1. Cs2InAlBr4Cl2 (I4/mmm): PBE (remark: doubtful: the cell and its end members may not have kept one structure) mixing energy relative to Cs2InAlBr6 and Cs2InAlCl6 in the Fm-3m structure 0.643 meV atom⁻¹